TaSi₂, thin (0001)-oriented layer, t ≈ 9 Å, outermost Si atoms replaced with As | DFT (PBEsol) | WF 4.48 eV
LaNiBP (P4/nmm), (100) surface, 10.1 Å film | r2SCAN meta-GGA | WF 3.35 eV
monoclinic CoNiGeSi(001) surface (#4), t_film = 9.1 Å | DFT (PBEsol) | WF 4.54 eV
hexagonal HfSi(10-10) surface (#194), t_film = 15.9 Å | PW91 | WF 4.33 eV